| crystal | system | theory | remark | Arrhenius activation energy at 250 °C, relative to the adsorbed state [eV] | log10(k/s⁻¹) from the adsorbed state at 250 °C | log10 of the backward rate constant (s⁻¹) at 250 °C | log10 of the reaction probability at 250 °C |
|---|---|---|---|---|---|---|---|
| amorphous HfO2 surface with an OH density of 6.7 nm⁻² | reaction [C6H6N]* + LaCp3 → C5H5* + [C6H6N]La(C5H5)2 (LaCp3 = tris(cyclopentadienyl)lanthanum) at a full inhibitor layer of aniline (bound by aniline + OH* → C6H6N* + H2O; 4.2 per nm²), 1.19 nm² surface unit cell, gas-phase pressure of 10 Pa | transition-state theory on ωB97M-V//r2SCAN+rVV10 | not checked against measurements; from a constrained structure, not a true saddle; one patch of a glass that a learned potential made; the constraint may raise the top; with estimated vibrations | 2.33 | -10.9 | 4.0 | -19.2 |